Simulation summary

formula	space group	system	functional	result
orthorhombic K2MnS2	Ibam, no. 72	uniaxially strained by -1.6% along [100]	DFT (PBEsol)	longest distance from S to its first shell of neighbours 2.403 Å; mean transverse strain 0.567 %
orthorhombic PbSnSTe	Pmmn, no. 59	-	DFT (PBE)	longest distance from S to its first shell of neighbours 3.127 Å